{"compound": "elemental silicon-I", "system": "substitutional As neighboring a N interstitial defect, charge 0, Cs symmetry, local vibrational mode: the highest of 3", "method": "r²SCAN", "harmonic wavenumber shift Δν for ¹⁵N-for-¹⁴N substitution at the defect's nitrogen atom [cm^-1]": -27.1}